| Crystal | Symmetry | Case | Theory | Remark | Enthalpy relative to the R3c structure [meV/atom] |
|---|---|---|---|---|---|
| BiAlO3 | No. 160 | at a pressure of 2.5 GPa | RPBE | doubtful: it includes the strain energy of another functional's geometry | 6.900 |